| Formula | Functional | Eckart tunneling factor at the highest transition state (100 °C) | Eckart tunneling factor at the highest transition state (200 °C) | Eckart tunneling factor at the highest transition state (300 °C) | Eckart tunneling factor at the highest transition state (400 °C) |
|---|---|---|---|---|---|
| gas-phase reaction of ZrCl4 with CH3CH(CH3)OH to form Zr(CH3CH(CH3)O)Cl3 by proton transfer and HCl elimination | ωB97M-V//ωB97X-D3(BJ) | 1 | 1 | 1 | 1 |